[transition-state theory on rev-vdW-DF2//r2SCAN+rVV10] non-crystalline SiO₂ with 4.1 surface OH groups per square nanometer, reaction O-[C3H9Si]* + WF6 → O-WF5* + [C3H9Si]F at a full inhibitor layer of (dimethylamino)trimethylsilane (bound by SiMe3(NMe2) + H* → SiC3H9* + C2H7N; 2.8 per nm²), 1.45 nm² cell, gas at 10 Pa (remark: not checked against measurements; one patch of a glass that a learned potential made; the slab has a lower form; with estimated vibrations): Arrhenius activation energy of the reaction from the adsorbed state (400 °C) = 1.65 eV, log10 of the rate constant of the reaction from the adsorbed state in s⁻¹ (400 °C) = -1.7, log10 of the reverse rate constant in s⁻¹ (400 °C) = 1.5, log10 of the reaction probability per collision (400 °C) = -16.3
[transition-state theory on optB88-vdW//r2SCAN+rVV10] β-Si3N4(0001) with 6.0 OH and 6.0 NH per nm², reaction O-H* + Hf(OiPr)4 → O-Hf(OiPr)3* + iPrOH (Hf(OiPr)4 = tetraisopropoxohafnium), 1.50 nm² cell, gas at 10 Pa (remark: r2SCAN+rVV10 missed its lab check on sticking probabilities; the slab has a lower form): Arrhenius activation energy of the reaction from the adsorbed state (250 °C) = 0.32 eV, log10 of the rate constant of the reaction from the adsorbed state in s⁻¹ (250 °C) = 9.7, log10 of the reverse rate constant in s⁻¹ (250 °C) = 10.5, log10 of the reaction probability per collision (250 °C) = 0.0